First-principles data

| compound | symmetry | case | theory | remark | ³¹P isotropic hyperfine interaction a_iso [MHz] | axial hyperfine parameter b of phosphorus-31 (with A∥ = a + 2b) [MHz] |
|---|---|---|---|---|---|---|
| 4H-SiC | P63mc | Cl on C's site next to P on C's site, 4H polytype, charge -1, spin 1/2, on the hexagonal site of C and the quasi-cubic site of C, about C1 symmetry, nucleus: P with 4 Si at 2.10 to 2.15 Å, part of the defect, 4.85 Å from the atom with the most spin | HSE06 | probably depends on the cell's size; the isotropic part lacks core polarization | -0.98 | 0.13 |
| InP | - | silicon-hydrogen pair (Si(In)–H(i)), charge +1, spin 1/2, about C3v symmetry, nucleus: P with 1 H at 1.58 Å and 3 In at 2.55 Å, with the most spin | HSE06 | this charge is never the stable one; the isotropic part lacks core polarization | 341 | 126 |
| zircon-type ZrSiO4 | - | nitrogen-phosphorus pair (N(O)–P(Si)), charge +1, spin 1/2, about Cs symmetry, nucleus: P with 3 O at 1.54 Å and 1 N at 1.63 Å, part of the defect, 1.63 Å from the atom with the most spin | PBEsol on HSE06 geometries | the isotropic part lacks core polarization; in a test radical the isotropic part was over 25% off the all-electron value | -76.7 | -2.07 |
| GaP | - | zinc-zinc pair (Zn(Ga)–Zn(Ga)), charge -1, spin 1/2, about C2v symmetry, nucleus: P with 4 Ga at 2.35 to 2.37 Å, 3.84 Å from the atom with the most spin, mean of 4 alike | DD-PBE0 on HSE06 geometries | probably depends on the cell's size; the isotropic part lacks core polarization | 3.69 | 7.71 |
| GaN | - | boron-phosphorus pair (B(Ga)–P(N)), charge +1, spin 1/2, about Cs symmetry, nucleus: P with 1 B at 2.15 Å and 3 Ga at 2.25 to 2.26 Å, part of the defect and with the most spin | HSE06 | this charge is never the stable one; the isotropic part lacks core polarization | 189 | 157 |
| hafnon (HfSiO4) | - | phosphorus-vacancy pair (P(Si)–v(O)), charge 0, spin 1/2, about Cs symmetry, nucleus: P with 3 O at 1.61 to 1.64 Å, part of the defect, 3.06 Å from the atom with the most spin | HSE06 | this charge is never the stable one; the isotropic part lacks core polarization | 1141 | 34.7 |
| zinc-blende SiGe | - | phosphorus-phosphorus pair (P(Ge)–P(Si)), an ordered alloy, charge +1, spin 1/2, about C3v symmetry, nucleus: P with 3 Ge at 2.38 Å and 1 P at 2.68 Å, part of the defect and with the most spin | HSE06 | the isotropic part lacks core polarization | 1135 | 94.0 |